Simulation summary

[optB88-vdW on rev-vdW-DF2 geometries] bare Ag(111), ordered monolayer of the phosphonic acid C6H7O3P (R-PO(OH)2 → RPO3* + H2, R = phenyl), 4.63 molecules per nm², 2 per cell (remark: not checked against measurements): reaction energy per molecule (from the uncoated surface and the gas, negative if favourable) = -0.28 eV